Calculated properties

## β-Si3N4(0001) with 6.0 Si-H and 6.0 NH per nm², recoil ejection of SiH from the surface, kick along the outward normal to the group SiH as a whole, which has 3 Si-N bonds to the surface and whose Si lies 1.16 Å below the highest atom, 1.50 nm² cell at 0 K
r2SCAN meta-GGA results
mean length of its Si-N bonds to the surface (before the kick): 1.72 Å
Si-H bond length within the group (before the kick): 1.48 Å
total Bader charge of the group (before the kick): 2.30 e
Bader charge of the kicked Si (before the kick): 2.97 e
mean Bader charge of the N bonded to it (before the kick): -2.20 e

## aluminum nitride, complex of substitutional Be on the Al site and the N vacancy, net magnetization 0 μB (q = +2), 1 μB (q = +1)
DD-r2SCAN results
remark: such values missed their lab check
vertical emission energy if radiative (electron capture at charge +2): 3.24 eV
vertical photoionization energy (electron release from charge +1): 5.94 eV
vertical emission energy if radiative (hole capture at charge +1): 0.71 eV
vertical photoionization energy (hole release from charge +2): 3.40 eV

## Si-Cl hydrolysis of Si(SiH₃)₃-Cl by H2O (halogen-etched Si cluster model, aqueous), model with 2 extra explicit waters, reacting associatively in pure water
LC-ωPBE-D3(BJ)/SMD//B3LYP-D4 results
remark: this method missed its lab check
Gibbs energy barrier at 25 °C (largest rise from the reactants or any minimum reached first): 33.1 kJ/mol
log10 of the Eyring rate per bond in s⁻¹ (25 °C, in pure water): 7.0

## clean Si(100)-p(2×2) asymmetric-dimer surface after addition of 10.2 Cl/nm², one impact of a neutral 15 eV Ar atom, impinging normally, impact parameters 1.55 Å (Cl, 0.7 Å below the top) and 1.81 Å (Cl, 1.9 Å below the top), slab 0 K
r2SCAN molecular dynamics results
remark: not checked against measurements; one trajectory, not a mean
exit angle of the reflected Ar (from the normal): 21 degrees
scattering angle of the reflected Ar (from its incident direction): 159 degrees

## amorphous HfOF₂, reaction Hf(HCOO)4* → Hf vacancy + Hf(HCOO)4(g) at a top Hf atom (originally bonded to 6 F), A = 1.39 nm² per surface cell
r2SCAN+rVV10 results
remark: not checked against measurements; one site of one small amorphous model
desorption energy of the etch product: 4.42 eV

## dissociation NiCl₂* → NiCl* + Cl* on the Ni-terminated δ-Ni₂Si(100) surface (axis setting b < a < c) precovered with 22.9 Ni atoms per nm², lateral cell area: 1.05 nm²
RPBE//rev-vdW-DF2 results
remark: a bond is so stretched that an adsorbate may be little more than its pieces; an adsorbed state may be short-lived; it may split as it lands; no saddle was found on the path
energy of the proposed path's top above the adsorbed reactant: 0.00 eV

## amorphous In-Ga-Zn oxide (In:Ga:Zn = 1:4:1), O atom (neighbours Ga at 1.82 Å (which has 4 O), Ga at 1.85 Å (4 O), Zn at 2.02 Å (5 O)), defect-free, quenched sample 6, 1 eV broadening, energy scale calibrated to ZnO's measured peak
LAK with a full core hole on r2SCAN geometries results
remark: not checked against measurements; a learned potential made the glass
peak cross-section of the O K-edge absorption (1st of 2 peaks): 0.89 Mb
peak cross-section of the O K-edge absorption (2nd of 2 peaks): 0.97 Mb

## CH₃OH* → CH₃O* + H* on Ir(211) precovered with 12.8 F/nm², lateral cell area: 1.09 nm²
harmonic transition-state theory on r2SCAN+rVV10//rev-vdW-DF2 results
remark: the same calculation in rev-vdW-DF2 missed its lab check on clean surfaces' barriers; the barrier may be far too high, as the path may not begin at the reactant's lowest pose
log10 of the forward rate constant in s⁻¹ (200 °C): -1.6
log10 of the forward rate constant in s⁻¹ (300 °C): 1.0
log10 of the forward rate constant in s⁻¹ (400 °C): 2.7

## bare monoclinic HfO2(001), C atom (bonded to 3 H and N; one of 8 alike) of intact adsorbed Hf(NMe2)4, coverage 0.95 per nm²
r2SCAN ΔSCF on r2SCAN+rVV10 geometries results
remark: not checked against measurements; the surface is metastable, as it has a lower form; partly dissociated, with a bond stretched by over 18%; includes a rearrangement of the slab
core-level C 1s binding-energy shift (relative to C bonded to 3 H and N in gaseous Hf(NMe2)4, a mean over 8 such atoms): -0.53 eV
initial-state part of the C 1s shift (relative to C bonded to 3 H and N in gaseous Hf(NMe2)4, a mean over 8 such atoms): 0.63 eV
final-state (screening) part of the C 1s shift (relative to C bonded to 3 H and N in gaseous Hf(NMe2)4, a mean over 8 such atoms): -1.16 eV

## Si_Hf + V_O complex at the (100)-plane 180° domain wall in Pca2₁ orthorhombic Hf₀.₅Zr₀.₅O₂, tetragonal pattern of opposite sign on the two sides, aligned polar layers, cation types alternating layer by layer along c, two-site defect carrying charge 0 at (0, 0, 0) and (0.25, -0.25, 0.25) in the high-symmetry nonpolar cell, 3-coordinate O position, 1 defect per 51 Å² of DW
r2SCAN+rVV10 results
shortest bond of Si (at its best place at the wall): 1.68 Å
Bader charge of Si (at its best place at the wall): 1.98 e
shortest bond of Si (in its preferred domain): 1.66 Å
Bader charge of Si (in its preferred domain): 3.30 e

## amorphous InGaZnO₄, Zn atom (bonded to 4 O; 3.97 Å from the defect) at an O vacancy with one H 2.3 Å away (charge +1; as H on metal; the missing O was bonded to 1 In, 1 Ga and 2 Zn; the metals nearest to the vacant site are Ga at 2.0 Å, Zn at 2.2 Å, Zn at 2.4 Å, In at 3.0 Å and Ga at 3.1 Å)
r2SCAN meta-GGA results
remark: such values missed their lab check; a learned potential made the glass; the sign means little, as η is near 1
quadrupole coupling C_Q of ⁶⁷Zn: 18.3 MHz
field-gradient asymmetry η: 0.91

## F-terminated Ge(110) with one F per top-layer Ge atom, etch step (*Ge)(*GeF)GeF2 + Br(g) → (*Ge)GeBrF2 + *GeF• (Br• breaking the Ge-Ge chain bond; once the site has reacted with 1 F2), A = 1.36 nm² per surface cell
RPBE//r2SCAN+rVV10 results
remark: not checked against measurements; without the halogen atom's spin-orbit coupling
reaction energy (from the separated reactants to the product): -0.85 eV

## amorphous In-Ga-Zn oxide (In:Ga:Zn = 3:1:2), O atom (neighbours Ga at 1.85 Å (which has 4 O), Zn at 1.96 Å (3 O), In at 2.06 Å (5 O), Zn at 2.43 Å (6 O); 2.9 Å from the defect) at an O vacancy holding two H (charge 0; as two H on metals; the missing O was bonded to 1 In and 2 Zn; nearest metals Zn at 2.0 Å, In at 2.0 Å, Zn at 2.3 Å, In at 3.2 Å and Ga at 3.5 Å)
LAK on r2SCAN geometries results
remark: such values missed their lab check; a learned potential made the glass; the sign means little, as η is near 1
quadrupole coupling C_Q of ¹⁷O: 3.05 MHz
field-gradient asymmetry η: 0.94

## tetragonal SrTiO3 (space group I4/mcm), Co on Ti's site, charge -1, spin 2, about C1 symmetry, nucleus: Co with 6 O at 1.85 to 2.03 Å, part of the defect and with the most spin
HSE06 hybrid DFT results
remark: transition-metal guests' couplings missed their lab check; the ground state is unsure; some of the distortion may be the host's own; the orbital term is left out, and may be large
isotropic ⁵⁹Co hyperfine coupling a: -159 MHz
axial ⁵⁹Co hyperfine coupling b (A∥ = a + 2b): 46.3 MHz

## indium(III) phosphide, complex of a P antisite on the In site and a P antisite on the In site, charge -1, spin 1/2, about C1 symmetry, nucleus: In with 4 P at 2.55 to 2.57 Å, 3.74 Å from the atom with the most spin
DD-PBE0 on HSE06 geometries results
remark: this charge is never the stable one
net spin on the atom (in its Voronoi cell): 0.025 electrons

## amorphous In-Ga oxide (In:Ga = 2:1), Ga atom (with a share of the trapped electrons; neighbours O at 1.85, 1.88 and 1.90 Å; nearest metal In at 2.62 Å; 2.1 Å from the defect) at an O vacancy holding one H (charge -1; as H on metal; the missing O was bonded to 1 In and 2 Ga; nearest metals In at 1.5 Å, Ga at 2.1 Å, Ga at 2.1 Å, In at 3.2 Å and Ga at 3.4 Å)
r2SCAN meta-GGA results
remark: such values missed their lab check; a learned potential made the glass; the structure isn't a minimum in HSE06; it may ionize in a larger cell; metals trap two of the electrons, and in HSE06 such forms are almost never as stable as charge +1
quadrupole coupling C_Q of ⁷¹Ga: -10.7 MHz
field-gradient asymmetry η: 0.59